Computed values

r2SCAN+U run on Ni2 O4 Ti1 in #227 finished: highest mode slope = 4.3 cm-1/GPa, highest mode Gruneisen parameter = 1.09, least Gruneisen parameter of modes from 50 cm-1 = -0.1, bulk modulus = 196 GPa
r2SCAN+rVV10 run on wurtzite InAs finished: highest mode slope = 4.6 cm-1/GPa, highest mode Gruneisen parameter = 1.27, least Gruneisen parameter of modes from 50 cm-1 = 0.7, bulk modulus = 60 GPa [expt.: InAs (F-43m): bulk modulus = 58.4 GPa]
r²SCAN run on Ca2 O16 Ti7 in #148 finished: highest mode slope = 5.0 cm-1/GPa, highest mode Gruneisen parameter = 1.28, least Gruneisen parameter of modes from 50 cm-1 = 0.75, bulk modulus = 209 GPa
r²SCAN run on B12 H12 I1 K3 in #166 finished: highest mode slope = 20.6 cm-1/GPa, highest mode Gruneisen parameter = 0.13, least Gruneisen parameter of modes from 50 cm-1 = 0.06, bulk modulus = 16 GPa
r²SCAN run on Fe1 Mn5 in #65 finished: highest mode slope = 5.2 cm-1/GPa, highest mode Gruneisen parameter = 1.56, least Gruneisen parameter of modes from 50 cm-1 = 0.7, bulk modulus = 82 GPa
r²SCAN run on Al1 Hf2 in #140 finished: highest mode slope = 4.4 cm-1/GPa, highest mode Gruneisen parameter = 1.21, least Gruneisen parameter of modes from 50 cm-1 = 0.8, bulk modulus = 116 GPa
r2SCAN+rVV10 run on Ag1 Ba1 Se3 Y1 in #63 finished: highest mode slope = 4.3 cm-1/GPa, highest mode Gruneisen parameter = 1.10, least Gruneisen parameter of modes from 50 cm-1 = 0.79, bulk modulus = 50 GPa
r2SCAN+U run on O4 W1 Zr1 in #141 finished: highest mode slope = 3.0 cm-1/GPa, highest mode Gruneisen parameter = 1.21, least Gruneisen parameter of modes from 50 cm-1 = 1.19, bulk modulus = 279 GPa
r²SCAN run on Ru1 Si1 Y1 in #62 finished: highest mode slope = 3.9 cm-1/GPa, highest mode Gruneisen parameter = 1.51, least Gruneisen parameter of modes from 50 cm-1 = 0.9, bulk modulus = 138 GPa
r²SCAN run on Ge2 Mo1 in #62 finished: highest mode slope = 3.0 cm-1/GPa, highest mode Gruneisen parameter = 1.71, least Gruneisen parameter of modes from 50 cm-1 = 0.9, bulk modulus = 171 GPa
r2SCAN+rVV10 run on Ag2HgSiTe4 in I-42m finished: highest mode slope = 8.3 cm-1/GPa, highest mode Gruneisen parameter = 1.14, least Gruneisen parameter of modes from 50 cm-1 = -0.2, bulk modulus = 48 GPa
r²SCAN run on rhombohedral Ba2BiSbO6 finished: highest mode slope = 7.3 cm-1/GPa, highest mode Gruneisen parameter = 1.41, least Gruneisen parameter of modes from 50 cm-1 = 0.52, bulk modulus = 132 GPa